Calculated properties

| compound | system | functional | remark | result |
|---|---|---|---|---|
| tetragonal PdS(110) covered by B2 TlCl(110) | - | r²SCAN+rVV10 | - | work of separation 0.37 J/m²; shortest distance across 2.71 Å; interface dipole -0.58 eV |
| N substituting for Si at the TiSi(001)/Si(111) interface | 1.95×10¹⁴ cm⁻² | r²SCAN | another sort of site lies lower; a lone dopant may differ; an idealized interface; this method failed its lab check | shift of the electron barrier (doped less clean) -0.13 eV |
| hexagonal BeO(0001)A covered by hcp Er(0001) | - | r²SCAN+rVV10 | - | shortest distance across 2.20 Å; interface dipole -0.25 eV |
| film of Be on amorphous Al2O3 | - | r²SCAN | a learned potential made the glass; this method failed a lab check: effective work function on HfO₂ | effective work function 3.628 eV |
| film of crystalline Mo3Ru on amorphous ZrO2 | - | r²SCAN | a learned potential made the glass; this method failed its lab check | effective work function 4.175 eV |
| rhombohedral Bi2Se3(0001) covered by cubic HfO2(111) | - | r²SCAN+rVV10 | - | work of separation 0.30 J/m²; shortest distance across 3.10 Å; interface dipole 0.10 eV |
| Ca2N/ML PbI2 junction | - | r²SCAN+rVV10 with HSE06 band edges | the sheet didn't stay whole; this method failed a lab check: a barrier's change between two contacts, against spectra | hole barrier 1.282 eV |
| Ti2N on ZnO(0001) | - | r²SCAN with HSE06 band edges | this method failed its lab check | electron barrier -0.23 eV; hole barrier 2.73 eV |
| fcc Ni(110) covered by cubic ZrO2(110) | - | r²SCAN+rVV10 | it rests on a soft mode; this method missed its lab check | static permittivity of the film along the normal 36.7 |
| tetragonal TaO2(100)/cubic Mg2Sn(111) | - | r²SCAN+rVV10 with HSE06 band edges | this method failed a lab check: a barrier's change between two metals on one substrate | electron barrier 0.39 eV; hole barrier -0.35 eV |
| bilayer of TiCl2 | - | r²SCAN+rVV10 | this method failed a lab check: normal stiffness | normal stiffness 45.7 GPa/nm |
| tetragonal Ba2PbO4(001) deposited on rhombohedral GeSb2Te4(0001) | - | r²SCAN+rVV10 with HSE06 band edges | - | valence offset (film less substrate) -1.66 eV |
| Cmce Bi2TeO6(010) on Fm-3m Cs2PbCl6(100) | - | r²SCAN+rVV10 | - | work of separation 0.32 J/m²; shortest distance across 2.85 Å; interface dipole 1.25 eV |
| Pt3Os on amorphous HfO2 | - | r²SCAN | a learned potential made the glass; this method failed a lab check: effective work function on HfO₂ | effective work function 4.897 eV |
| tetragonal LaOF(001) covered by rutile-type IrO2(110) | - | r²SCAN+rVV10 | this method failed a lab check: work of separation | work of separation 1.87 J/m² |
| In2Se3-oct/SbI3 bilayer | - | r²SCAN+rVV10 with HSE06 band edges | - | electron barrier from the lower sheet into the upper -1.302 eV |
| I41/amd BaCu2O2(112) on I4/mmm Tb2O2Te(101) | - | r²SCAN+rVV10 | - | work of separation 1.13 J/m²; shortest distance across 1.95 Å; interface dipole 1.46 eV |
| Cu(111)–orthorhombic perovskite-structured NaTaO3(001) interface | - | r²SCAN+rVV10 | - | spacing 1.84 Å |
| cubic InAs(100) covered by tetragonal Pt2Si(100) | - | r²SCAN+rVV10 | - | shortest distance across 2.36 Å; interface dipole 0.57 eV |
| cubic TiNiSn(110) deposited on tetragonal BaTiO3(110) | - | r²SCAN+rVV10 with HSE06 band edges | - | valence offset (film less substrate) 3.06 eV; conduction offset (film less substrate) 0.37 eV |
| Sr(001)–Mo-terminated A15-structured Mo3Si(001) interface | - | r²SCAN+rVV10 | - | work of separation 1.69 J/m²; work of adhesion (at most twice the metal's surface energy) 0.84 J/m²; contact angle 0 degrees; spacing 2.05 Å |
| tetragonal ThOTe(001) covered by tetragonal CoPt(001) | - | r²SCAN+rVV10 | this method failed a lab check: work of separation | work of separation 1.34 J/m² |
| amorphous InLuO3 on top of GaN | - | r²SCAN with hybrid band edges | a learned potential made the glass | hole barrier 1.209 eV |
| rhombohedral KLaTe2(0001) deposited on orthorhombic La3TaO7(110) | - | r²SCAN+rVV10 with HSE06 band edges | - | valence offset (film less substrate) 1.57 eV; conduction offset (film less substrate) -1.40 eV |
| P-4m2 InGaAs2(100) [zincblende (110)] on I-42m Cu2CdSiTe4(001) | - | r²SCAN+rVV10 with HSE06 band edges | - | valence offset (film less substrate) -0.18 eV; conduction offset (film less substrate) -0.76 eV |
| film of crystalline Mo3TiN4 on amorphous Al2O3 | - | r²SCAN with HSE06 band edges | a learned potential made the glass; doubtful | hole barrier 4.483 eV |
| SiO2/Si(001):Sb_Si, interface site, rough model | 1.69×10¹⁴ cm⁻² | r²SCAN | energies inside the oxide are probably several eV too high; an idealized interface; this method failed its lab check | energy relative to the main interface site (in place of Si, in the interior of SiO2) 5.52 eV; energy relative to the main interface site (in place of O, in the interior of SiO2) 1.12 eV |
| Gd on Cd2SeTe(001) | - | r²SCAN | - | interface energy -3.03 J/m² |
| Lu3Si5 on GaN(0001) | - | r²SCAN with HSE06 band edges | this method failed its lab check | electron barrier 0.32 eV; hole barrier 2.83 eV |
| tetragonal CuInS2(110) deposited on tetragonal ZnSiAs2(110) | - | r²SCAN+rVV10 with dielectric-dependent hybrid r²SCAN band edges | not checked against measurements | valence offset (film less substrate) -0.35 eV; conduction offset (film less substrate) -0.97 eV |
| Pd(111)–orthorhombic perovskite-structured LaInO3(100) interface | - | r²SCAN+rVV10 | - | spacing 1.91 Å |
| film of crystalline Hf3TaC4 on amorphous HfO2 | - | r²SCAN | a learned potential made the glass; this method failed its lab check | effective work function 4.097 eV |